{"compound": "a shorted capacitor of wurtzite Al0.67Sc0.33N (0001) between Mo(110) electrodes", "system": "8 cation planes thick, ordered alloy with zigzag chains of the rarer cation, at -1% biaxial strain, bcc Mo strained to fit the film, abrupt single-domain model, at the interface that the polarization points away from", "method": "r2SCAN+rVV10", "remark": "not checked against measurements; the electrode is strained by up to 5.3%", "areal density of Sc(film)–Mo(electrode) contacts [per nm²]": 14.8, "d_min(Sc_film–Mo_electrode) [Å]": 2.79, "⟨d⟩ of Sc(film)–Mo(electrode) contacts [Å]": 3.27}